Computed values

| compound | functional | remark | calculated bandgap energy with band tails included [eV] |
|---|---|---|---|
| amorphous Ta42Si31Al27 oxide | HSE06 | a learned potential made the glass | 5.068 |
| a-Si0.41Y0.37Sc0.15Al0.07O1.705 | HSE06 | a learned potential made the glass | 5.667 |
| amorphous Si64Sr36 oxide | HSE06 | a learned potential made the glass | 5.277 |
| a-AlSiOxNy (Al:Si = 57:43, O:N = 88:12) | HSE06 | a learned potential made the glass | 4.564 |
| a-La0.51Al0.26Si0.14Ta0.09O1.66 | HSE06 | a learned potential made the glass | 5.467 |
| amorphous Si55Y30La15 oxynitride with 36% N | HSE06 | a learned potential made the glass | 4.412 |
| a-Al0.52Si0.26Ta0.15Ti0.07O1.815 | HSE06 | a learned potential made the glass | 4.866 |
| amorphous Al42Sr42Si16 oxide | HSE06 | a learned potential made the glass | 4.932 |
| amorphous Si92Sc8 oxynitride with 9% N | HSE06 | a learned potential made the glass | 5.069 |
| amorphous Si50Ta28Al22 oxide | HSE06 | a learned potential made the glass | 4.891 |
| a-Si0.53Mg0.47O1.53 | HSE06 | a learned potential made the glass | 5.421 |
| a-AlSiOxNy (Al:Si = 55:45, O:N = 72:28) | HSE06 | a learned potential made the glass | 4.477 |
| a-SiTiOxNy (Si:Ti = 93:7, O:N = 77:23) | HSE06 | a learned potential made the glass | 3.224 |
| amorphous Si63Al29Mg8 oxide | HSE06 | a learned potential made the glass | 5.786 |
| amorphous Si64Y30Ti6 oxide | HSE06 | a learned potential made the glass | 4.872 |
| a-Si0.55Al0.29Y0.16O1.775 | r2SCAN | a learned potential made the glass | 4.694 |
| amorphous Si77Al23 oxynitride with 14% N | r2SCAN | a learned potential made the glass | 3.949 |
| a-La0.51Si0.41Mg0.08O1.665 | HSE06 | a learned potential made the glass | 5.648 |
| a-Si0.46Y0.37Al0.11La0.06O1.73 | HSE06 | a learned potential made the glass | 5.673 |
| a-SiAlOxNy (Si:Al = 72:28, O:N = 87:13) | HSE06 | a learned potential made the glass | 5.137 |
| a-SiAlOxNy (Si:Al = 80:20, O:N = 93:7) | HSE06 | a learned potential made the glass | 5.418 |
| a-SiO2–La2O3 (94.7 mol% SiO2, 5.3 mol% La2O3) | HSE06 | a learned potential made the glass | 5.941 |
| a-SiYOxNy (Si:Y = 64:36, O:N = 93:7) | HSE06 | a learned potential made the glass | 5.212 |
| a-SiAlYOxNy (Si:Al:Y = 43:30:27, O:N = 85:15) | HSE06 | a learned potential made the glass | 4.749 |